{"compound": "rock-salt LiCl", "system": "(001) face, 15.4 Å thick layer", "method": "DFT-PBEsol", "electron affinity [eV]": 1.12}
{"compound": "NaLaHfZrO6", "space_group": "Cm", "method": "DFT-PBEsol", "volume [Å³ per atom]": 13.2}